DFT results

Compound & Space group & System & Method & Remark & Result \\
\hline
(11-20)-oriented AlGaP2 surface & R-3m & thickness t = 7.7 Å & r2SCAN & - & ionisation energy 5.35 eV \\
Si5CGe4 & Cm & - & PBEsol & - & lattice parameter along the a axis 19.65 Å; unit-cell parameter b 3.728 Å; lattice parameter c 5.305 Å; calculated density 3.928 g/cm3; mean nearest-neighbor separation 2.221 Å; conventional-cell β 105.5 deg \\
(10-11)-oriented RaAs2O6 surface & P-31m & thickness t = 7.0 Å & r2SCAN+rVV10 & - & ionisation energy 6.18 eV \\
Pt2Ta2SiGe & Pmn21 & - & BLYP & doubtful: it includes the strain energy of another functional's geometry & E_mix (ref. TaPtSi and TaPtGe, both Pnma) 4.330 meV/atom \\
Ga3ZnZr2 & R-3m & neutral oxygen in an interstitial position (O_i), 24 atoms per supercell & HSE06 & - & electronic DOS in a window of about ±0.4 eV centered on the Fermi energy 0.322 states/eV per atom \\
AlZn3 & P4/mmm & neutral zinc-on-aluminum antisite defect (Zn_Al), Al-rich environment, 32 atoms per supercell & BLYP & doubtful: it includes the strain energy of another functional's geometry & defect formation enthalpy ΔHf -0.21 eV \\
In2Ag6Au & C2/m & neutral silver-on-indium antisite defect (Ag_In), 36 atoms per supercell, pure elements as reference & LDA & doubtful: it includes the strain energy of another functional's geometry & defect formation enthalpy ΔHf 0.53 eV \\
BaCoGa2 & P21/m & - & r2SCAN & - & V/N 21.6 A^3/atom \\
Ni2Mo3W3 & P4mm & neutral tungsten vacancy defect (Vac_W) (next to 4 Mo, 4 Ni and 4 W), 32 atoms per supercell, pure elements as reference & r2SCAN & - & defect formation enthalpy ΔHf 2.33 eV \\
In5AsSb4 & R-3m & - & r2SCAN & - & electronic DOS in a window of about ±0.2 eV centered on the Fermi energy 0.572 states/eV per atom \\
PtHfSc & Pnma & neutral scandium-on-platinum antisite defect (Sc_Pt), 24 atoms per supercell & PBEsol & - & electronic DOS in a window of about ±0.4 eV centered on the Fermi energy 0.860 states/eV per atom \\
GaIn6P7 & P1 & - & HSE06 & - & computed maximum gap around the Fermi energy 1.512 eV; computed E_LUMO − E_HOMO 1.512 eV \\